| crystal | case | method | remark | result |
|---|---|---|---|---|
| amorphous In-Ga-Zn-O (In:Ga:Zn = 4:2:3) | In atom (bonded to 6 O at 2.08 to 2.46 Å), defect-free, quenched sample 2 | HSE06 on r²SCAN geometries | such values missed their lab check, which had only other elements; a learned potential made the glass | QCC C_Q for In-115 -203 MHz |
| amorphous In-Ga-O with In:Ga = 3:1 | In atom (bonded to 5 O; 3.93 Å from the defect) at an O vacancy holding one H (charge -1; as H on metal; the missing O was bonded to 3 In and 1 Ga; nearest metals Ga at 1.3 Å, In at 1.7 Å, In at 2.6 Å, In at 2.6 Å and In at 3.7 Å) | HSE06 on r²SCAN geometries | such values missed their lab check, which had only other elements; a learned potential made the glass; metals trap two of the electrons, and in HSE06 such forms are almost never as stable as charge +1 | QCC C_Q for In-115 -160 MHz |
| amorphous In-Zn-O with In:Zn = 5:1 | In atom (bonded to 6 O; 3.61 Å from the defect) at interstitial H (charge +1; as a hydroxyl; nearest metals In at 2.4 Å, In at 2.5 Å, In at 2.6 Å, In at 2.8 Å and In at 3.3 Å) | LAK on r²SCAN geometries | such values missed their lab check, which had only other elements; a learned potential made the glass | QCC C_Q for In-115 -100 MHz |
| amorphous InGaZnO4 of low density (5.24 g/cm³) | In atom (bonded to 5 O at 2.07 to 2.21 Å), defect-free, quenched sample 2 | LAK on r²SCAN geometries | such values missed their lab check, which had only other elements; a learned potential made the glass | QCC C_Q for In-115 -100 MHz |
| glassy In2O3 | In atom (bonded to 5 O at 2.08 to 2.44 Å), defect-free, quenched sample 3 | LAK on r²SCAN geometries | such values missed their lab check, which had only other elements; a learned potential made the glass | QCC C_Q for In-115 -157 MHz |
| amorphous In-Ga-Zn oxide (In:Ga:Zn = 10:1:1) | In atom (bonded to 7 O at 2.17 to 2.45 Å), defect-free, quenched sample 2 | r²SCAN with semicore states | such values missed their lab check, which had only other elements; a learned potential made the glass | QCC C_Q for In-115 223 MHz |
| amorphous In-Ga-O with In:Ga = 1:1 | In atom (neighbours O at 2.00, 2.05 and 2.14 Å; H at 1.71 Å; nearest metal In at 3.19 Å; 1.71 Å from the defect) at interstitial H (charge -1; as H on metal; nearest metals In at 1.7 Å, In at 2.0 Å, Ga at 3.2 Å, Ga at 3.5 Å and In at 3.5 Å) | DFT-r2SCAN | such values missed their lab check, which had only other elements; a learned potential made the glass; usually not the lowest form at this charge; includes a lasting rearrangement of the glass | QCC C_Q for In-115 406 MHz; asymmetry η_Q of the quadrupole coupling tensor 0.67 |
| amorphous In-Ga-Zn-O (In:Ga:Zn = 2:1:1) | In atom (bonded to 6 O; 3.03 Å from the defect) at interstitial H (charge +1; as a hydroxyl; nearest metals Zn at 2.3 Å, Ga at 2.4 Å, Zn at 2.9 Å, Zn at 3.0 Å and In at 3.0 Å) | LAK on r²SCAN geometries | such values missed their lab check, which had only other elements; a learned potential made the glass; the structure isn't a minimum in HSE06 | QCC C_Q for In-115 146 MHz |
| amorphous In-Ga-Zn-O (In:Ga:Zn = 3:1:2) | In atom (bonded to 7 O at 2.10 to 2.64 Å), defect-free, quenched sample 7 | HSE06 on r²SCAN geometries | such values missed their lab check, which had only other elements; a learned potential made the glass | QCC C_Q for In-115 281 MHz |
| amorphous In-Ga-Zn-O (In:Ga:Zn = 4:1:1) | In atom (bonded to 5 O; 3.62 Å from the defect) at an O vacancy (charge 0; the missing O was bonded to 2 In, 1 Ga and 1 Zn; nearest metals Ga at 1.3 Å, In at 2.0 Å, In at 2.4 Å, Zn at 2.5 Å and In at 3.5 Å) | DFT-r2SCAN | such values missed their lab check, which had only other elements; a learned potential made the glass | QCC C_Q for In-115 208 MHz; asymmetry η_Q of the quadrupole coupling tensor 0.64 |
| amorphous In-Ga-Zn-O (In:Ga:Zn = 3:2:1) | In atom (bonded to 5 O at 2.00 to 2.51 Å), defect-free, quenched sample 1 | HSE06 on r²SCAN geometries | such values missed their lab check, which had only other elements; a learned potential made the glass | QCC C_Q for In-115 -360 MHz |
| amorphous In-Ga-Zn oxide (In:Ga:Zn = 1:1:4) | In atom (bonded to 6 O; 3.98 Å from the defect) at interstitial H (charge -1; as a hydroxyl; nearest metals Zn at 2.4 Å, Zn at 2.4 Å, Ga at 3.1 Å, In at 3.4 Å and Ga at 3.4 Å) | DFT-r2SCAN | such values missed their lab check, which had only other elements; a learned potential made the glass; metals trap two of the electrons, and in HSE06 such forms are almost never as stable as charge +1 | QCC C_Q for In-115 332 MHz; asymmetry η_Q of the quadrupole coupling tensor 0.50 |
| amorphous In-Ga-Zn-O (In:Ga:Zn = 2:2:1) | In atom (bonded to 6 O; 3.70 Å from the defect) at interstitial H (charge -1; as a hydroxyl; nearest metals Ga at 2.4 Å, Zn at 2.4 Å, Ga at 2.6 Å, In at 2.8 Å and Zn at 2.9 Å) | LAK on r²SCAN geometries | such values missed their lab check, which had only other elements; a learned potential made the glass; it may ionize in a larger cell; metals trap two of the electrons, and in HSE06 such forms are almost never as stable as charge +1; the sign means little, as η is near 1 | QCC C_Q for In-115 -274 MHz |
| amorphous In-Ga-Zn oxide (In:Ga:Zn = 3:1:1) | In atom (bonded to 5 O; to 6 O without the defect; 2.99 Å from the defect) at interstitial H (charge -1; as a hydroxyl; nearest metals Ga at 2.3 Å, In at 2.5 Å, In at 2.5 Å, In at 2.8 Å and Ga at 2.9 Å) | HSE06 on r²SCAN geometries | such values missed their lab check, which had only other elements; a learned potential made the glass; it may ionize in a larger cell; metals trap two of the electrons, and in HSE06 such forms are almost never as stable as charge +1; includes a lasting rearrangement of the glass | QCC C_Q for In-115 310 MHz |
| amorphous In-Zn-O with In:Zn = 1:1 | In atom (bonded to 5 O; 3.13 Å from the defect) at an O vacancy holding two H (charge +2; as one H on metal and a hydroxyl; the missing O was bonded to 3 In and 1 Zn; nearest metals Zn at 1.9 Å, In at 2.2 Å, In at 2.2 Å, In at 2.7 Å and Zn at 3.3 Å) | HSE06 on r²SCAN geometries | such values missed their lab check, which had only other elements; a learned potential made the glass; the structure isn't a minimum in HSE06 | QCC C_Q for In-115 -320 MHz |
| amorphous In-Ga-Zn-O (In:Ga:Zn = 5:1:6) | In atom (bonded to 5 O; to 6 O without the defect; 2.66 Å from the defect) at interstitial H (charge +1; as a hydroxyl; nearest metals In at 2.5 Å, In at 2.7 Å, In at 2.7 Å, Zn at 2.8 Å and Zn at 3.0 Å) | DFT-r2SCAN | such values missed their lab check, which had only other elements; a learned potential made the glass | QCC C_Q for In-115 322 MHz; asymmetry η_Q of the quadrupole coupling tensor 0.50 |